DFT results

La₂Si₂O₇ with an amorphous structure, one H2O molecule by transition-state theory on PBE0-D3(BJ) on r²SCAN+rVV10 geometries (remark: not checked against measurements; a learned potential made the glass; may hold only below about 10^-4 Pa; for the intact gas, which may also react with the glass; uncertain by an order of magnitude or more; a real film may be far more permeable; in some cells what the saddle joins is unconfirmed, or the barrier is only a lower bound for its path, or a lower path may be missing) -> log10 of the permeation coefficient in mol/(m·s·Pa) (low-pressure limit, 25 °C, median of 5 cells) -30.8
Na₂Si₂O₅ with an amorphous structure, one H2 molecule by transition-state theory on PBE0-D3(BJ) on r²SCAN+rVV10 geometries (remark: not checked against measurements; a learned potential made the glass; uncertain by an order of magnitude or more; a real film may be far more permeable; in some cells the top is approximate, as no saddle converged, or one of the path's saddles is unconfirmed, so the barrier may be too low, or a lower path may be missing) -> log10 of the permeation coefficient in mol/(m·s·Pa) (low-pressure limit, 25 °C, median of 5 cells) -25.1, log10 of the permeation coefficient in mol/(m·s·Pa) (low-pressure limit, 200 °C, median of 5 cells) -20.8, log10 of the permeation coefficient in mol/(m·s·Pa) (low-pressure limit, 400 °C, median of 5 cells) -18.6
boron-doped amorphous silica (4 B per 15 Si, Si₃₀B₈O₇₂ supercell), one triplet O2 molecule, at one cell's bottleneck, in a ring of 8 Si and 8 O atoms, centred 1.98 Å from the nearest atom of the undisturbed glass, closest contact O to B 2.60 Å by transition-state theory on r²SCAN+rVV10 (remark: not checked against measurements; the glass is a bond-switching model; the search can miss sites where the gas takes an electron or reacts; uncertain by an order of magnitude or more; a real film may be far more permeable) -> log10 P at 25 °C for that cell (dilute-gas permeability P in mol/(m·s·Pa)) -22.2, log10 P at 200 °C for that cell (dilute-gas permeability P in mol/(m·s·Pa)) -19.4, log10 P at 400 °C for that cell (dilute-gas permeability P in mol/(m·s·Pa)) -17.9, log10 P at 900 °C for that cell (dilute-gas permeability P in mol/(m·s·Pa)) -16.2
non-crystalline SiOₓ of composition x = 1.5 (Si₄₄O₆₆ cell), one He atom by transition-state theory on r²SCAN+rVV10 (remark: not checked against measurements; the glass is a bond-switching model; uncertain by an order of magnitude or more; a real film may be far more permeable) -> log10 of the permeation coefficient in mol/(m·s·Pa) (low-pressure limit, 25 °C, median of 5 cells) -16.4, log10 of the permeation coefficient in mol/(m·s·Pa) (low-pressure limit, 200 °C, median of 5 cells) -15.2, log10 of the permeation coefficient in mol/(m·s·Pa) (low-pressure limit, 400 °C, median of 5 cells) -14.5, log10 of the permeation coefficient in mol/(m·s·Pa) (low-pressure limit, 900 °C, median of 5 cells) -13.9